## aqueous reaction between the F⁻ anion and Si(OH)3-CH2SiH3 (a cluster analogue of SiC or SiCO) that breaks the Si–C linkage, 4 added explicit waters, c(etchant) = 1 mol/L, along the associative path
B3LYP-D4/C-PCM results
remark: this method missed its lab check
Gibbs energy rise at 25 °C (between the two points that set ωB97M-V's barrier): 157.3 kJ/mol

## Si, Tl substitutional (Tl_Si), net charge -1 per defect, number density 1 x 10^20/cm^3, scattering by free charge carriers excluded
r2SCAN + T-matrix and Boltzmann transport results
remark: this method missed its lab check on dopants that give free carriers
lattice thermal conductivity at 300 K (with only the defect's mass change): 57.8 W/(m K)
lattice thermal conductivity at 300 K (with only the defect's force-constant change): 121 W/(m K)

## SiO2(101) (α-cristobalite, single SiOH: 4.9 nm⁻²), Cl atom (in AlClH2N; bonded to Al) of the adsorbed product of the step O-AlCl2* + NH3 → O-AlCl(NH2)* + HCl (earlier: AlCl3 monomer binds at O-H and loses Cl as HCl), adsorbed at an areal density of 0.61/nm²
HSE06 ΔSCF on r2SCAN+rVV10 geometries results
remark: not checked against measurements; the product may have lower forms
core-level Cl 2p3/2 binding-energy shift (relative to Cl bonded to Al in gaseous AlCl3): -1.37 eV

## Si2ON2 in Cmc21, vanadium (V, which isn't a vacancy) on Si's site, in the growth that favours it most, with chemical potentials relative to the elements of -1.68 eV for V and -1.69 eV for Si
r2SCAN with HSE06 band edges results
remark: not checked against measurements
formation energy with Fermi level at valence band top (charge +1): -0.27 eV
formation energy with Fermi level at valence band top (charge 0): 1.81 eV
formation energy with Fermi level at valence band top (charge -1): 5.45 eV
formation energy with Fermi level at valence band top (charge -2): 11.88 eV
formation energy with Fermi level in mid gap: 1.81 eV

## In in I4/mmm, tetragonal, Fuchs–Sondheimer p = 0, no grain-boundary scattering, averaged over orientations
r2SCAN + a Boltzmann size-effect model results
thin-film resistivity at 295 K (5 nm thick): 17.2 μΩ cm
thin-film resistivity at 295 K (10 nm thick): 13.6 μΩ cm
thin-film resistivity at 295 K (20 nm thick): 11.7 μΩ cm
thin-film resistivity at 295 K (50 nm thick): 10.7 μΩ cm

## a-InGaZnO4 model prepared by cooling at 3 K/ps, O atom (bonded to 2 Ga and 2 Zn; 3.70 Å from the defect) at interstitial H (charge +1; as a hydroxyl; nearest metals In at 2.3 Å, Zn at 2.4 Å, Zn at 2.4 Å, Ga at 2.7 Å and In at 2.8 Å)
HSE06 on r2SCAN geometries results
remark: such values missed their lab check; a learned potential made the glass; includes a lasting rearrangement of the glass
quadrupole coupling C_Q of ¹⁷O: 6.11 MHz

## Zn-Hf co-doped wurtzite Al0.67Sc0.33N with 4.17% Zn and 4.17% Hf on the cation sites, fully relaxed, single Al28Sc16Hf2Zn2N48 SQS
r2SCAN+rVV10 results
mean Born effective charge of Al (perpendicular to c): 2.67 e
mean Born effective charge of Al (along c): 2.78 e
mean Born effective charge of Sc (perpendicular to c): 3.00 e
mean Born effective charge of Sc (along c): 3.26 e
mean Born effective charge of Hf (perpendicular to c): 3.58 e
mean Born effective charge of Hf (along c): 4.42 e

## amorphous Si3N4 with NH2 and NH surface densities of 4.3 and 4.3 nm⁻², respectively, C atom (in C6H10; bonded to 2 C, and to N of the surface) of reacted 3-hexyne (inserted into a surface Si-N bond), adsorbed at an areal density of 0.86/nm²
HSE06 ΔSCF on r2SCAN+rVV10 geometries results
remark: its lab check passed, but had no case like this; one small patch, and a learned potential made the glass; the surface is metastable, as it has a lower form; other products may be lower
core-level C 1s binding energy (from the vacuum level of the adsorbate-free surface, calibrated to one measured line): 289.32 eV